DFT results

Formula & Space group & System & Theory & Result \\
\hline
Pb$_{3}$SnHf$_{2}$O$_{9}$ & P4/mmm, #123 & - & HSE06 & calculated energy gap 3.59 eV \\
AlB$_{5}$N$_{6}$ & Amm2, #38 & external pressure of 6 GPa & GFN1-xTB (tight binding) & calculated E$_{g}$ (direct) 1.555 eV \\